Calculated properties

CdHf [Pm-3m, cubic] | r²SCAN | formation energy: 0.04 eV per atom
Pd2IBrCl2 [Pc] | r²SCAN+rVV10 | density: 5.39 g/cm³ | cohesive energy: 2.91 eV/atom